With r2SCAN, we obtain for As2EuInNi5 (P4/mmm) a formation energy of -0.48 eV/atom.

With r2SCAN, we obtain for CdF6Ni (R-3) an energy to give off F2 of 1.79 eV per molecule and a mass that the first step gives off as F2 of 6.7 %.

Calculations on BPt2Sc (P6222) with r2SCAN yield a density of 12.29 g/cm³, a cohesive energy of 6.40 eV/atom and a states at Fermi level of 0.16 per eV per atom.

With r2SCAN, we obtain for As3Cu5La (Cmcm) a magnetic moment of 0.00 μB/atom.

With HSE06, we obtain for LiLuO2 (P21/c) a volume of 10.5 Å³/atom.

With PBE, we obtain for Dy3Ga2 (P4/mbm) (non-spin-polarized) (remark: 4f levels left out) a calculated band gap of 0.00 eV.

Calculations on CuF4Mn (C2/m) with HSE06 yield a volume of 12.5 Å³/atom.

With r2SCAN, we obtain for Cu3GdO6 (C2/m) (remark: the magnetic order is undecided) a largest atomic moment of 6.85 μB, a magnetisation of 0.62 T and a lead of parallel spins over the best other order of 0.0 meV per magnetic atom.